Simulation summary

## reaction Mo(CH2CHCH2)Cp(CO)2* → Mo(CH2CCH2)Cp(CO)2* + H* on Mo(321) precovered with 10.8 H per nm², 1.67 nm² cell
RPBE//rev-vdW-DF2 results
remark: the barrier may be too low, as DFT didn't follow the whole path; the top lies below the separated reactants or products
energy of the transition state relative to the gas-phase reactant: 0.40 eV

## splitting of surface-bound CH3CH2I into surface-bound CH3CHI and H on the rhodium (111) surface already carrying 1.9 cyclopentadienyl ligands per square nanometer, 1.57 nm² cell
optB88-vdW//rev-vdW-DF2 results
remark: the same calculation in rev-vdW-DF2 missed its lab check on clean surfaces' barriers; any barrier to entering the layer is left out; only an estimate, as no saddle converged; a reactant or product has no intact minimum; further bonds break past the saddle
energy of the transition state relative to the gas-phase reactant: -0.70 eV

## Co(CH2CHCH2)(CO)3* → Co(CO)3* + CH2CHCH2* on the (100) face of CoSi, Co/Si-terminated, with 2.6 CH2CHCH2 nm⁻² preadsorbed, 1.56 nm² cell
r²SCAN+rVV10//rev-vdW-DF2 results
remark: the same calculation in rev-vdW-DF2 missed its lab check on clean surfaces' barriers; any barrier to entering the layer is left out; the slab's lower magnetic state isn't used
energy of the transition state relative to the gas-phase reactant: -0.61 eV

## HCOOH* → HCO* + OH* on iridium(111) with a preadsorbed acac layer of 3.1 acac per nm², 1.61 nm² cell, acac: acetylacetonate
r²SCAN+rVV10//rev-vdW-DF2 results
remark: the same calculation in rev-vdW-DF2 missed its lab check on clean surfaces' barriers; the layer has a lower arrangement that the search missed; counts from the reactant's rearranged layer; the top may be too high, as its layer is in a higher form than the reactant's; the search may have missed a lower arrangement of the layer; any barrier to entering the layer is left out
energy of the transition state relative to the gas-phase reactant: -0.19 eV

## the reaction SiHCl3* → SiCl3* + H* on Si-terminated tetragonal WSi2(112) precovered with 14.5 Si per nm², 1.24 nm² cell
optB88-vdW//rev-vdW-DF2 results
remark: the same calculation in rev-vdW-DF2 missed its lab check on clean surfaces' barriers; the search may have missed a lower arrangement of the layer
energy of the transition state relative to the gas-phase reactant: -0.06 eV
energy of the transition state less that on the clean surface, both relative to the gas: -0.07 eV

## step HCOOH* → CHOH* + O* on DMBD-precovered Ru(10-15) (1.2 DMBD/nm²), 1.69 nm² cell, dmbd: 2,3-dimethylbutadiene
rev-vdW-DF2 results
remark: this method missed its lab check on clean surfaces' barriers; any barrier to entering the layer is left out
energy of the transition state relative to the gas-phase reactant: -0.57 eV